DFT results

DFT-HSE06 predicts that the (110) surface of Sc4PdIn3 (P4/mmm) (4.6 Å film) (remark: doubtful: it includes the strain energy of another functional's geometry) has a surface energy γ of 1.10 J/m². DFT-r2SCAN gives AuSn2Sb(10-10) (R-3m) (film 6.1 angstroms in thickness) a surface energy γ of 0.47 J/m². PET-MAD-S 1.6 (machine-learned potential) predicts that germanium carbide(11-20) (P-6m2) (film 4.8 angstroms in thickness) has a surface energy γ of 1.96 J/m². DFT-PBEsol gives germanium ditelluride(110) (I-42d) (film 12.3 angstroms in thickness) a surface energy γ of 0.32 J/m². vdW-DF-cx predicts that FeCo3Ga2(101) (P4/mmm) (film 10.8 angstroms in thickness) (remark: doubtful: it includes the strain energy of another functional's geometry) has a surface energy γ of 2.95 J/m². DFT-PBEsol predicts that Y2ScCu3(101) (P4/mmm) (film 6.4 angstroms in thickness) has a surface energy γ of 1.53 J/m². MACE-MPA-0 (machine-learned potential) predicts that Ti5ZnGa2(100) (I4/mmm) (film 6.0 angstroms in thickness) has a surface energy γ of 1.63 J/m². EAM (force field) predicts that NiAgCu5(11-20) (R3m) (film 3.9 angstroms in thickness) has a surface energy γ of 1.60 J/m². MACE-MPA-0 (machine-learned potential) predicts that CoAg(11-20) (P3m1) (film 8.1 angstroms in thickness) has a surface energy γ of 1.03 J/m². DFT-PBEsol predicts that Ca3Ag3AsSb2(10-10) (P-62m) (film 6.3 angstroms in thickness) has a surface energy γ of 0.94 J/m². BEEF-vdW gives the (10-10) surface of Ca3ZnAl3Ge2 (P-62m) (18.1 Å film) (remark: doubtful: it includes the strain energy of another functional's geometry) a surface energy γ of 0.90 J/m². PET-OMAD-S (machine-learned potential) predicts that Ti4C2PSe(11-20) (P-6m2) (film 6.4 angstroms in thickness) has a surface energy γ of 2.43 J/m².